Calculated properties

crystal & symmetry & case & method & remark & result \\
\hline
Pt$_3$ZrO & Pm$\bar{3}$m, cubic & - & r2SCAN & - & bulk modulus K 193 GPa \\
FeCo$_3$Ni$_3$ & P6$_3$/m, hexagonal & - & PBEsol & - & lowest zone-center optical phonon frequency (negative if imaginary) 169.5 cm⁻¹ \\
BeHg$_4$Se$_5$ & I$\bar{4}$, tetragonal & +0.8% biaxial strain in the (100) plane & B1WC & doubtful: the gap is so narrow that the bands may be crossed or inverted & computed energy band gap 0.09 eV \\
TaWCo3Al3 & Pmm2 & - & MACE-MPA-0 (machine-learned potential) & - & lowest zone-center optical phonon frequency (negative if imaginary) -26.71 cm⁻¹ \\
La3Au3Bi4 & I-43d & at 1 GPa & PET-OMat-S (machine-learned potential) & - & V/N 28.0 A^3/atom \\
Ti$_5$MoRu$_4$ & P4/mmm, tetragonal & - & MACE-MPA-0 (machine-learned potential) & - & Voigt–Reuss–Hill shear modulus 89.05 GPa; E$_{Hill}$ 233.9 GPa; stiffness matrix element C11 384.7 GPa; stiffness matrix element C12 129.1 GPa; stiffness matrix element C13 114.6 GPa; stiffness matrix element C33 395.2 GPa \\
AgAl$_3$As$_2$Se$_2$ & P$\bar{4}$m2, tetragonal & - & HSE06 & - & formation energy per atom -0.69 eV atom⁻¹ \\
Cd$_2$AlIn$_3$S$_8$ & R$\bar{3}$m, rhombohedral & - & MACE-MPA-0+D3(BJ) (machine-learned potential) & - & bulk modulus K 74 GPa \\
HgPbF$_6$ & R$\bar{3}$, rhombohedral & - & LDA & doubtful: it includes the strain energy of another functional's geometry & formation energy per atom -1.93 eV atom⁻¹ \\
Hf$_2$TiCrN$_4$ & Cmmm, orthorhombic & - & MACE-MPA-0 (machine-learned potential) & - & V/N 10.6 A^3/atom \\
Mg$_2$Pd$_2$Ga & Immm, orthorhombic & - & r2SCAN & - & formation energy per atom -0.62 eV atom⁻¹ \\
Sc$_5$RhCu$_4$ & P4/mmm, tetragonal & - & r2SCAN & - & mean density of states in a window of roughly ±0.2 eV centred on E$_F$ 0.579 states/eV per atom \\